ZrO₂ on GaSb by r²SCAN with hybrid band edges (remark: a learned potential made the glass; this method failed its lab check) => conduction band discontinuity (ZrO₂ relative to GaSb) 1.634 eV, valence band discontinuity (barrier for holes) 3.298 eV